DFT results

Calculations on YZrZn2 in Amm2 with r²SCAN+SOC (remark: doubtful: it includes the strain energy of another functional's geometry) yield a formation energy from the elements of -0.25 eV/atom.
Calculations on intermetallic Ti₃Pt₂CoAl₃ in P6̄2m with HSE yield a formation energy from the elements of -0.81 eV/atom.
Calculations on Ba₄SeS₂Te in Pmmm with PET-MAD-S 1.6 (machine-learned potential) yield a formation energy from the elements of -2.34 eV/atom.
With BLYP, we obtain for ordered Zn₀.₈Hg₀.₂S in R3m a formation energy from the elements of -0.77 eV/atom.
With SevenNet-l3i5+D3(BJ) (machine-learned potential), we obtain for In2Ga4PSb5 in P3m1 a formation energy from the elements of -0.09 eV/atom.
With LDA, we obtain for TiSnS₄ (titanium tin sulfide) in P222₁ (remark: doubtful: it includes the strain energy of another functional's geometry) a formation energy from the elements of -0.75 eV/atom.
With optB86b-vdW, we obtain for MgNiP (magnesium nickel phosphide) in P4/nmm a formation energy from the elements of -0.62 eV/atom.
With r²SCAN, we obtain for BaCoAsO6 in P312 a formation energy from the elements of -1.67 eV/atom.